Computed values

We ran r²SCAN+rVV10 on LiAcSb₂ in P4/nmm and found that its E_form is -1.0 eV per atom.

When Li₂CuPb in F4̄3m is calculated with DFT (PBEsol), the electron–phonon coupling constant times mean square phonon energy is 160 meV² and the logarithmic average phonon frequency ω_log is 12.3 meV.

We ran PBEsol+Gutzwiller on TiCu₄Au in F4̄3m and found that its Gutzwiller mass enhancement m*/m is 1.04, its γ per f.u. (Gutzwiller) is 11.5 mJ/(mol K²) and its √⟨m_z²⟩ on the most magnetic site (DFT+Gutzwiller) is 1.59 μB.

When InGaS₂ in Pmn2₁ is calculated with r²SCAN, of the electrons alone, at long wavelengths, the birefringence δ is 0.442 and the index of refraction is 2.840.